Calculations on In$_{2}$SbSe in P4/mmm, no. 123 with TM yield an E$_{form}$ of -0.27 eV per atom.
With HSE06, we obtain for As$_{4}$Ga$_{4}$InP in R3m, no. 160 an E$_{form}$ of -0.42 eV per atom.
With RPA@r²SCAN, we obtain for CuAu-ordered CuAlSe2 in P-4m2 an E$_{form}$ of -0.83 eV per atom.
Calculations on Ba2Zn3S5 in Cmmm with PBEsol yield an E$_{form}$ of -1.07 eV per atom.
With r²SCAN+SOC, we obtain for S$_{2}$SeY$_{3}$ in P$\bar{3}$m1, no. 164 an E$_{form}$ of -2.21 eV per atom.
Calculations on AlCr$_{5}$ in P4/mmm, no. 123 with r²SCAN (remark: doubtful) yield an E$_{form}$ of -0.07 eV per atom.
With HSE06, we obtain for Ti$_{2}$VW in Fm$\bar{3}$m, no. 225 an E$_{form}$ of -0.03 eV per atom.
With PBEsol, we obtain for CGe$_{5}$Si$_{2}$ in P3m1, no. 156 an E$_{form}$ of 0.32 eV per atom.
With WC, we obtain for CdGa$_{2}$Se$_{2}$Te$_{2}$ in C2, no. 5 (remark: doubtful: it includes the strain energy of another functional's geometry) an E$_{form}$ of -0.44 eV per atom.
Calculations on Mg3MoN4 in Pmn21 with PET-OMAD-S (machine-learned potential) yield an E$_{form}$ of -0.90 eV per atom.
Calculations on Ge$_{2}$LaO$_{8}$Ta in I$\bar{4}$, no. 82 with r²SCAN yield an E$_{form}$ of -2.53 eV per atom.
Calculations on Ge$_{2}$HgMgP$_{4}$ in I$\bar{4}$, no. 82 with AM05 yield an E$_{form}$ of -0.19 eV per atom.
Calculations on Ga$_{3}$InY$_{4}$ in P4/mmm, no. 123 with r²SCAN yield an E$_{form}$ of -0.64 eV per atom.
Calculations on Ag$_{2}$F$_{4}$Zn in I$\bar{4}$, no. 82 with LDA yield an E$_{form}$ of -1.38 eV per atom.
With HSE06, we obtain for CuHf$_{2}$P$_{3}$ in P$\bar{4}$m2, no. 115 an E$_{form}$ of -0.85 eV per atom.
Calculations on CuLaS$_{3}$Sn in Ama2, no. 40 with r²SCAN (remark: doubtful: it includes the strain energy of another functional's geometry) yield an E$_{form}$ of -1.23 eV per atom.